Simulation summary

r2SCAN meta-GGA run on In2Ga2AsSb3 (Pmm2, orthorhombic), -1% (100) biaxial strain finished: total energy per atom referenced to zero strain = 1.735 meV atom⁻¹, half-trace of the in-plane stress tensor (compression negative) = -0.939 GPa
DFT (PBEsol) run on BeCdO2 (I-42d, tetragonal), +2% strain applied along the [100] axis finished: total energy per atom referenced to zero strain = 1.716 meV atom⁻¹, uniaxial stress σ (positive in tension) = 2.738 GPa
PET-OMAD-S+D3(BJ) (machine-learned potential) run on arsenic triselenide (As2Se3) (R-3m, rhombohedral), +3.6% (0001) biaxial strain finished: total energy per atom referenced to zero strain = 14.67 meV atom⁻¹, half-trace of the in-plane stress tensor (compression negative) = 2.938 GPa
DFT (PBEsol) run on Al4AsSb3 (P-4m2), +2% uniaxial strain along [100] finished: total energy per atom referenced to zero strain = 2.698 meV atom⁻¹, uniaxial stress σ (positive in tension) = 1.574 GPa